Computed values

At the DFT-r2SCAN level, SnGe (space group P63/mmc) shows a longitudinal speed of sound in a polycrystal of 3.529 km/s, a transverse speed of sound in a polycrystal of 1.670 km/s and an elastic Debye temperature of 193.3 K.
At the SevenNet-l3i5 (machine-learned potential) level, half-Heusler NiSbV shows a longitudinal speed of sound in a polycrystal of 4.919 km/s, a transverse speed of sound in a polycrystal of 2.381 km/s and an elastic Debye temperature of 309.0 K.
According to PET-OMat-S+D3(BJ) (machine-learned potential), zinc-blende CdS (space group F-43m) has a longitudinal speed of sound in a polycrystal of 4.108 km/s, a transverse speed of sound in a polycrystal of 1.889 km/s and an elastic Debye temperature of 216.1 K. Measurements on CdS (P63mc) find a longitudinal speed of sound of 4.25 km/s (single crystal, low temperature, resonant Brillouin scattering) and a Debye temperature of 215 K (from elastic constants, low-temperature limit, T = 0). Measurements on CdS (wurtzite, P63mc) find a transverse speed of sound of 1.84 km/s.
At the PET-OMAD-S (machine-learned potential) level, LaAu (space group Pm-3m) shows a longitudinal speed of sound in a polycrystal of 2.882 km/s, a transverse speed of sound in a polycrystal of 1.036 km/s and an elastic Debye temperature of 118.5 K.
According to MACE-MPA-0 (machine-learned potential), CsRu$_{2}$O$_{6}$ (cesium ruthenium oxide) (space group Fd-3m) has a longitudinal speed of sound in a polycrystal of 5.790 km/s, a transverse speed of sound in a polycrystal of 3.176 km/s and an elastic Debye temperature of 425.4 K.
At the DFT-r2SCAN level, B8 AlAs shows a longitudinal speed of sound in a polycrystal of 5.564 km/s, a transverse speed of sound in a polycrystal of 2.868 km/s and an elastic Debye temperature of 364.4 K. In the lab, AlAs (F-43m) shows a longitudinal speed of sound of 5.7 km/s (approximate, derived from GaAs/AlAs superlattice line frequencies with elastic model, along growth axis, Raman folded acoustic phonons). In the lab, AlAs (cubic, F-43m) shows a Debye temperature of 417 K (300 K).
According to EAM (force field), B2 CoFe has a longitudinal speed of sound in a polycrystal of 5.771 km/s, a transverse speed of sound in a polycrystal of 2.857 km/s and an elastic Debye temperature of 424.5 K.
At the MACE-MPA-0 (machine-learned potential) level, B2 AlFe shows a longitudinal speed of sound in a polycrystal of 6.646 km/s, a transverse speed of sound in a polycrystal of 3.914 km/s and an elastic Debye temperature of 569.4 K.
At the PET-OMat-S (machine-learned potential) level, intermetallic ThFe$_{2}$ (space group Fd-3m) shows a longitudinal speed of sound in a polycrystal of 2.755 km/s, a transverse speed of sound in a polycrystal of 1.071 km/s and an elastic Debye temperature of 141.5 K.
At the PET-MAD-S 1.6 (machine-learned potential) level, fluorite-type Al$_{2}$Pt shows a longitudinal speed of sound in a polycrystal of 4.621 km/s, a transverse speed of sound in a polycrystal of 2.041 km/s and an elastic Debye temperature of 265.5 K.
According to DFT-PBE, B2 ScPt (space group Pm-3m) has a longitudinal speed of sound in a polycrystal of 4.190 km/s, a transverse speed of sound in a polycrystal of 1.988 km/s and an elastic Debye temperature of 253.9 K. Experiment gives it a Debye temperature of 227 K (CsCl type, calorimetric, extrapolated to 0 K).
At the PET-OMat-S+D3(BJ) (machine-learned potential) level, Al$_{3}$As$_{2}$Ga$_{3}$PSb$_{3}$ (space group P31c) shows a longitudinal speed of sound in a polycrystal of 4.750 km/s, a transverse speed of sound in a polycrystal of 2.637 km/s and an elastic Debye temperature of 298.2 K.